Computed values

monoclinic Mo3Ag4Cu (P2/m)
functional: EAM (force field)
remark: doubtful: it relaxed to a cell whose proportions differ from the given one's by over 8%
shear modulus (Hill average): 34.30 GPa
Young's modulus (Hill average): 94.64 GPa
Poisson's ratio (Hill average): 0.380
longitudinal speed of sound in a polycrystal: 4.277 km/s
transverse speed of sound in a polycrystal: 1.885 km/s
elastic Debye temperature: 247.2 K

Ag7Cu2Sn3 (P3m1)
functional: PET-OMat-S (machine-learned potential)
shear modulus (Hill average): 6.66 GPa
Young's modulus (Hill average): 19.41 GPa
elastic constant C11: 84.40 GPa
elastic constant C12: 82.17 GPa
elastic constant C13: 49.81 GPa
elastic constant C33: 127.7 GPa

tetragonal Pd2Pt3Ni2 (I4mm)
functional: EAM (force field)
shear modulus (Hill average): 58.61 GPa
Young's modulus (Hill average): 161.2 GPa
elastic constant C11: 312.8 GPa
elastic constant C12: 163.7 GPa
elastic constant C13: 192.2 GPa
elastic constant C33: 229.6 GPa

In4As3Sb (P-4m2)
functional: r²SCAN
shear modulus (Hill average): 26.01 GPa
Young's modulus (Hill average): 67.09 GPa
elastic constant C11: 92.79 GPa
elastic constant C12: 25.86 GPa
elastic constant C13: 41.52 GPa
elastic constant C33: 75.47 GPa